First-principles data

[PBEsol] (100)-oriented Ba2ZnBi2 surface (space group No. 36), film 4.9 angstroms in thickness: mean distance to the nearest neighbour = 2.956 Å, distance between the film's outermost nuclei = 7.266 Å, shortest distance between two atoms = 2.705 Å
[r²SCAN] (100)-oriented Sc2SbS surface (space group No. 62), film 9.9 angstroms in thickness: mean distance to the nearest neighbour = 2.589 Å, distance between the film's outermost nuclei = 8.920 Å, shortest distance between two atoms = 2.402 Å
[r²SCAN] Sc2As (space group P4/nmm), (001) surface, 14.8 Å film: mean distance to the nearest neighbour = 2.804 Å, distance between the film's outermost nuclei = 12.47 Å, shortest distance between two atoms = 2.748 Å
[r²SCAN] (110)-oriented Ti3CrRu4 surface (space group No. 123), film 8.6 angstroms in thickness: mean distance to the nearest neighbour = 2.567 Å, distance between the film's outermost nuclei = 6.535 Å, shortest distance between two atoms = 2.477 Å
[PBEsol] KNa2VO4, (100) film, thickness ≈ 14 Å, indices referred to the ordered cell, Se substituted for the outermost O: mean distance to the nearest neighbour = 2.025 Å, height between the outermost atoms = 14.65 Å, distance from a replaced site to the nearest atom of the rest of the film = 2.286 Å
[r²SCAN] Ir2O2F3 (space group C2/c), (001) surface, 8.1 Å film: mean distance to the nearest neighbour = 1.952 Å, distance between the film's outermost nuclei = 8.059 Å, shortest distance between two atoms = 1.857 Å
[r²SCAN] Ti5Ru4Al (space group P4/mmm), (101) surface, 12.0 Å film: mean distance to the nearest neighbour = 2.573 Å, distance between the film's outermost nuclei = 11.22 Å, shortest distance between two atoms = 2.396 Å
[HSE06] (001)-oriented CsAlSe2 surface (space group No. 15), film 11.1 angstroms in thickness: mean distance to the nearest neighbour = 2.676 Å, distance between the film's outermost nuclei = 10.12 Å, shortest distance between two atoms = 2.213 Å